{"compound": "monoclinic SnAlPt8Ge6", "space_group": "Pm", "method": "OFR2", "net magnetization [μB per atom]": 0.00}
{"compound": "orthorhombic HgMg2Te3", "space_group": "Pnnm", "method": "r2SCAN+rVV10", "net magnetization [μB per atom]": 0.00}
{"compound": "trigonal Al2Ni8O11", "space_group": "P-3m1", "method": "r2SCAN+U", "net magnetization [μB per atom]": 0.00}
{"compound": "tetragonal BeFe4GeB2", "space_group": "I4/mcm", "method": "DFT (r2SCAN)", "net magnetization [μB per atom]": 0.00}
{"compound": "beta-CdO2H2", "method": "r2SCAN+D4", "net magnetization [μB per atom]": 0.00}
{"compound": "monoclinic GaPt2GeSe8", "space_group": "P2/m", "method": "DFT (r2SCAN)", "net magnetization [μB per atom]": 0.00}
{"compound": "orthorhombic N8O16AuP7F48", "space_group": "Cmmm", "method": "HSE06+D3", "net magnetization [μB per atom]": 0.00}
{"compound": "orthorhombic Au4Cu6Pt2Y", "space_group": "Immm", "method": "DFT (r2SCAN)", "net magnetization [μB per atom]": 0.00}
{"compound": "tetragonal Ti15PtO32", "space_group": "I-4m2", "method": "r2SCAN+U", "net magnetization [μB per atom]": 0.00}
{"compound": "trigonal GaHfSc2", "space_group": "P-3m1", "method": "DFT (r2SCAN)", "remark": "the magnetic order is undecided", "net magnetization [μB per atom]": 0.21}
{"compound": "monoclinic Bi2GeMoO8", "space_group": "P2_1/m", "method": "DFT (r2SCAN)", "net magnetization [μB per atom]": 0.00}
{"compound": "trigonal Al6AsP5", "space_group": "P31m", "method": "r2SCAN+rVV10", "net magnetization [μB per atom]": 0.00}